First-principles data

With rev-vdW-DF2 on r2SCAN+rVV10 geometries, we obtain for one triplet O2 molecule in TiSi2O6 glass (at one cell's bottleneck, in a ring of 3 Ti, 4 Si and 7 O atoms, centred 1.98 Å from the nearest atom of the undisturbed glass, closest contact O to O 2.39 Å) (remark: not checked against measurements; a learned potential made the glass; the search can miss sites where the gas takes an electron or reacts) an activation energy for permeation, from the gas phase to the top of the easiest path through the glass of 0.66 eV and a migration energy Em (deepest site to the peak of the lowest-barrier path across the glass) of 0.93 eV.